Calculations on gaseous MoO2Cl2(SMe2) (name: dichloro(dimethyl sulfide)dioxomolybdenum) with G0W0@ωB97X-D3(BJ)//ωB97X-D3(BJ) (remark: not checked against measurements) yield an ionization energy of occupied level 13, counted from the highest, degenerate levels grouped of 15.0 eV, an ionization energy of occupied level 14, counted from the highest, degenerate levels grouped of 15.2 eV, an ionization energy of occupied level 15, counted from the highest, degenerate levels grouped of 15.8 eV, an ionization energy of occupied level 16, counted from the highest, degenerate levels grouped of 16.5 eV, an ionization energy of occupied level 17, counted from the highest, degenerate levels grouped of 20.9 eV and an ionization energy of occupied level 18, counted from the highest, degenerate levels grouped of 23.9 eV.
Calculations on gaseous Ta(OEt)2 (name: diethoxotantalum) with G0W0@ωB97X-D3(BJ)//ωB97X-D3(BJ) (remark: not checked against measurements; a ground state's spin is unsure) yield an ionization energy of occupied level 13, counted from the highest, degenerate levels grouped of 16.8 eV, an ionization energy of occupied level 14, counted from the highest, degenerate levels grouped of 20.3 eV, an ionization energy of occupied level 15, counted from the highest, degenerate levels grouped of 20.7 eV, an ionization energy of occupied level 16, counted from the highest, degenerate levels grouped of 24.0 eV, an ionization energy of occupied level 17, counted from the highest, degenerate levels grouped of 30.1 eV and an ionization energy of occupied level 18, counted from the highest, degenerate levels grouped of 30.7 eV.
Calculations on gaseous Cu(NMe2)2 (name: bis(dimethylamido)copper) with G0W0@ωB97X-D3(BJ)//ωB97X-D3(BJ) (remark: not checked against measurements) yield an ionization energy of occupied level 13, counted from the highest, degenerate levels grouped of 12.9 eV, an ionization energy of occupied level 14, counted from the highest, degenerate levels grouped of 12.9 eV, an ionization energy of occupied level 15, counted from the highest, degenerate levels grouped of 13.5 eV, an ionization energy of occupied level 16, counted from the highest, degenerate levels grouped of 14.8 eV, an ionization energy of occupied level 17, counted from the highest, degenerate levels grouped of 14.9 eV and an ionization energy of occupied level 18, counted from the highest, degenerate levels grouped of 15.1 eV.
Calculations on gaseous Nb(NtBu)H2 (name: (tert-butylimido)dihydridoniobium) with G0W0@ωB97X-D3(BJ)//ωB97X-D3(BJ) (remark: not checked against measurements) yield an ionization energy of occupied level 13, counted from the highest, degenerate levels grouped of 22.3 eV, an ionization energy of occupied level 14, counted from the highest, degenerate levels grouped of 22.7 eV and an ionization energy of occupied level 15, counted from the highest, degenerate levels grouped of 26.6 eV.
Calculations on gaseous NiF3 (name: nickel trifluoride) with G0W0@ωB97X-D3(BJ)//ωB97X-D3(BJ) (remark: not checked against measurements) yield an ionization energy of occupied level 13, counted from the highest, degenerate levels grouped of 19.7 eV, an ionization energy of occupied level 14, counted from the highest, degenerate levels grouped of 36.3 eV and an ionization energy of occupied level 15, counted from the highest, degenerate levels grouped of 36.9 eV.
Calculations on gaseous IrHCl3 (name: trichlorohydridoiridium) with G0W0@ωB97X-D3(BJ)//ωB97X-D3(BJ) (remark: not checked against measurements) yield an ionization energy of occupied level 13, counted from the highest, degenerate levels grouped of 14.8 eV, an ionization energy of occupied level 14, counted from the highest, degenerate levels grouped of 14.8 eV, an ionization energy of occupied level 15, counted from the highest, degenerate levels grouped of 14.9 eV, an ionization energy of occupied level 16, counted from the highest, degenerate levels grouped of 15.1 eV, an ionization energy of occupied level 17, counted from the highest, degenerate levels grouped of 25.0 eV and an ionization energy of occupied level 18, counted from the highest, degenerate levels grouped of 25.6 eV.
Calculations on gaseous Sc(MeCp)3 (name: tris(methylcyclopentadienyl)scandium) with G0W0@ωB97X-D3(BJ)//ωB97X-D3(BJ) (remark: not checked against measurements) yield an ionization energy of occupied level 13, counted from the highest, degenerate levels grouped of 16.4 eV, an ionization energy of occupied level 14, counted from the highest, degenerate levels grouped of 17.1 eV, an ionization energy of occupied level 15, counted from the highest, degenerate levels grouped of 17.8 eV, an ionization energy of occupied level 16, counted from the highest, degenerate levels grouped of 17.9 eV, an ionization energy of occupied level 17, counted from the highest, degenerate levels grouped of 21.0 eV and an ionization energy of occupied level 18, counted from the highest, degenerate levels grouped of 21.6 eV.
Calculations on gaseous SO2F (name: fluorodioxosulfur) with G0W0@ωB97X-D3(BJ)//ωB97X-D3(BJ) (remark: not checked against measurements) yield an ionization energy of occupied level 13, counted from the highest, degenerate levels grouped of 22.4 eV, an ionization energy of occupied level 14, counted from the highest, degenerate levels grouped of 23.0 eV, an ionization energy of occupied level 15, counted from the highest, degenerate levels grouped of 33.0 eV, an ionization energy of occupied level 16, counted from the highest, degenerate levels grouped of 35.2 eV and an ionization energy of occupied level 17, counted from the highest, degenerate levels grouped of 39.9 eV.
With G0W0@ωB97X-D3(BJ)//ωB97X-D3(BJ), we obtain for gaseous ZrCpCl3 (name: trichloro(cyclopentadienyl)zirconium) (remark: not checked against measurements) an ionization energy of occupied level 13, counted from the highest, degenerate levels grouped of 28.0 eV and an ionization energy of occupied level 14, counted from the highest, degenerate levels grouped of 38.0 eV.
Calculations on gaseous Ti(OtBu)3 (name: tris(tert-butoxo)titanium) with G0W0@ωB97X-D3(BJ)//ωB97X-D3(BJ) (remark: not checked against measurements) yield an ionization energy of occupied level 13, counted from the highest, degenerate levels grouped of 18.1 eV, an ionization energy of occupied level 14, counted from the highest, degenerate levels grouped of 18.4 eV, an ionization energy of occupied level 15, counted from the highest, degenerate levels grouped of 22.3 eV, an ionization energy of occupied level 16, counted from the highest, degenerate levels grouped of 24.5 eV and an ionization energy of occupied level 17, counted from the highest, degenerate levels grouped of 29.7 eV.
With G0W0@ωB97X-D3(BJ)//ωB97X-D3(BJ), we obtain for gaseous RhMe(CO)3 (name: tricarbonyl(methyl)rhodium) (remark: not checked against measurements) an ionization energy of occupied level 13, counted from the highest, degenerate levels grouped of 19.7 eV, an ionization energy of occupied level 14, counted from the highest, degenerate levels grouped of 21.5 eV and an ionization energy of occupied level 15, counted from the highest, degenerate levels grouped of 35.4 eV.
Calculations on gaseous Cu(MeCp)2 (name: bis(methylcyclopentadienyl)copper) with G0W0@ωB97X-D3(BJ)//ωB97X-D3(BJ) (remark: not checked against measurements) yield an ionization energy of occupied level 13, counted from the highest, degenerate levels grouped of 11.6 eV, an ionization energy of occupied level 14, counted from the highest, degenerate levels grouped of 12.0 eV, an ionization energy of occupied level 15, counted from the highest, degenerate levels grouped of 12.1 eV, an ionization energy of occupied level 16, counted from the highest, degenerate levels grouped of 12.1 eV, an ionization energy of occupied level 17, counted from the highest, degenerate levels grouped of 12.1 eV and an ionization energy of occupied level 18, counted from the highest, degenerate levels grouped of 12.3 eV.